First-principles data

Within PET-OMAD-S (machine-learned potential), B2N4PSb3 (space group I-4m2, no. 119) is found to have a formation enthalpy of 0.4 eV atom⁻¹.